{"formula": "tetragonal Al3Hf", "sg": "I4/mmm", "case": "vacancy–O defect pair (V_Hf–O_i), D022 structure", "xc": "PBEsol + defect scattering theory", "remark": "not checked against measurements", "orientationally averaged specific residual resistivity (dilute limit) [μΩ cm per at.%]": 36.8}
{"formula": "free-standing HfO2 slab (parent phase: non-polar orthorhombic Pbcn, orientation: (111), cation layers: 5)", "case": "indexed on a 4.9 × 5.7 × 5.2 Å cell, at -1.5% biaxial strain, bare", "xc": "r2SCAN+rVV10", "remark": "not checked against measurements; it may have no barrier to the lower form; only metastable", "CN_eff (cation layer 1 from the higher-E_vac side)": 5.0, "CN_eff (cation layer 2 from the higher-E_vac side)": 5.8, "CN_eff (cation layer 3 from the higher-E_vac side)": 6.0, "CN_eff (cation layer 4 from the higher-E_vac side)": 6.2, "CN_eff (cation layer 5 from the higher-E_vac side)": 5.4}
{"formula": "zinc blende BAs", "case": "In substitutional on B, neutral", "xc": "PBEsol (partly with r2SCAN force constants) + T-matrix", "remark": "not checked against measurements; from a small supercell, whose images affect the defect strongly", "lowest resonant phonon-scattering frequency, sharp or broad, from the scattering phase shifts [THz]": 2.7}
{"formula": "the reaction Hf(NH2)Cp2Cl* → HfCp2(NH)Cl* + H* on Hf/N-terminated HfN(100)", "xc": "r2SCAN+rVV10//rev-vdW-DF2", "remark": "the same calculation in rev-vdW-DF2 missed its lab check", "activation barrier relative to the adsorbed reactant [eV]": 1.56}
{"formula": "TiN/Al0.67Sc0.33N/TiN stack in short circuit ((0001)-oriented wurtzite film, Ti-terminated (111) electrodes)", "case": "8 cation planes thick, ordered alloy with zigzag chains of the rarer cation, rock-salt TiN strained to fit the film, abrupt single-domain model, with Mo in place of the metal of the electrode's first plane at its top interface, at the top electrode", "xc": "r2SCAN+rVV10", "remark": "this method missed its lab check; the electrode is strained by up to 5.6%; an electrode reconstructed; includes any change in the interface's bonding", "change in electron barrier height on polarisation reversal (pointing away from the electrode minus towards it) [eV]": -0.81, "effective screening length [angstrom]": -0.031}
{"formula": "clean m-ZrO2(-111)", "case": "Si atom (bonded to H and 3 Cl, and to O of the surface) of intact adsorbed SiHCl3, coverage 0.75 per nm²", "xc": "r2SCAN+rVV10", "remark": "at best metastable, as a reacted form is lower", "bond length d(Si-H) [angstrom]": 1.54, "shortest Si–Cl bond [angstrom]": 2.09, "length of the longest silicon–chlorine bond [angstrom]": 2.20, "silicon–oxygen bond distance to the surface [angstrom]": 1.70, "height h above the top non-H atom of the adsorbate-free slab [angstrom]": 1.2}
{"formula": "a single Hf adatom at an A step (with a square microfacet) of Re(0001)", "xc": "transition-state theory on RPBE with r2SCAN+rVV10's prefactor", "remark": "the same calculation in r2SCAN+rVV10 missed its lab check on barriers", "hopping rate per path along the step edge, at its foot, at 25 °C [s⁻¹]": 2.5e+08, "hopping rate per path along the step edge, at its foot, at 100 °C [s⁻¹]": 1.5e+09, "hopping rate per path along the step edge, at its foot, at 250 °C [s⁻¹]": 1.1e+10, "hopping rate per path along the step edge, at its foot, at 400 °C [s⁻¹]": 3.4e+10}
{"formula": "NH2/NH-terminated β-Si3N4(0001) (6.0 NH2 nm⁻², 6.0 NH nm⁻²)", "case": "band of the Si-N stretch of NH2 bonded to Hf and Si (mixed with the motion of the slab's own bonds; symmetric Si-N stretch of N bonded to Hf and two Si; 5 modes per cell) at the reacting site after the step N-HfCl2(NH2)* + NH3 → N-HfCl(NH2)2* + HCl (earlier: HfCl4 binds at N-H and loses Cl as HCl, then NH3 replaces the grafted group's Cl with NH2, releasing HCl), 1.5 nm² cell", "xc": "rev-vdW-DF2", "remark": "not checked against measurements; the product may have lower forms; less sure, as it couples to atoms that were held", "surface-normal component of the infrared intensity per cell [km/mol]": 83}